Ti2SiGe (space group No. 47), +0.75% (001) biaxial strain
functional: DFT (PBE)
density of states within about 0.2 eV of the Fermi energy: 0.570 states/eV per atom
avg. in-plane stress (+ = tension): 1.565 GPa

tantalum niobium carbide (TaNbC2) (space group No. 166), +1.2% (0001) biaxial strain
functional: DFT (PBE)
density of states within about 0.2 eV of the Fermi energy: 0.339 states/eV per atom
average electron speed at the Fermi level: 7.345 10⁵ m/s
E(ε) − E(0): 6.040 meV atom⁻¹
avg. in-plane stress (+ = tension): 6.904 GPa

hafnium molybdenum nitride (HfMoN2) (space group No. 164)
functional: DFT (PBEsol)
remark: doubtful
density of states within about 0.2 eV of the Fermi energy: 0.406 states/eV per atom

Al (aluminum)
functional: DFT (PBE)
density of states within about 0.2 eV of the Fermi energy: 0.395 states/eV per atom
average electron speed at the Fermi level: 15.07 10⁵ m/s
G_H: 31.53 GPa
isotropic Young's modulus in the Voigt–Reuss–Hill (VRH) scheme: 83.45 GPa
second-order elastic constant C11: 114.4 GPa
second-order elastic constant C12: 60.73 GPa
expt.: shear modulus 26 GPa (typical value), Young's modulus 71 GPa (face-centered cubic), C11 108 GPa (fcc, single crystal, 298 K), C12 62.2 GPa (fcc, single crystal, 298 K)